Computed values

Compound & Space group & Theory & Energy of mixing from GaInN2 and GaAlN2 in the R-3m structure [meV/atom] \\
\hline
InAl$_{3}$Ga$_{4}$N$_{8}$ & R$\bar{3}$m, #166 & DFT-PBE & 64.52 \\